Computed values

| formula | symmetry | case | theory | d(B–O) for the nearest O atom among the neighbours of B and of its original site [Å] | B–O stretching force constant for the nearest O among the neighbors of B and of its initial site [eV/Å²] | B–O distance for the 2nd to 5th nearest O atoms among the neighbors of B and of its initial site [Å] | B–O bond-stretching force constant (2nd to 5th closest O atoms among the neighbours of B and of its original site) [eV/Å²] | distance r(B–O) to the 6th nearest O (counting atoms neighbouring B or its site before relaxation) [Å] | B–O bond-stretching force constant (6th closest O atom among the neighbours of B and of its original site) [eV/Å²] |
|---|---|---|---|---|---|---|---|---|---|
| MgO | Fm-3m | boron dopant on a magnesium site, net charge -1, off-centre B in the optimised geometry | r²SCAN | 1.37 | 24.9 | 2.41 | 1.5 | 2.94 | 1.4 |